K4TeSe (space group P4/mmm)
functional: LDA
ΔH_mix relative to K2Te (Fm-3m) and K2Se (Fm-3m): 7.930 meV per atom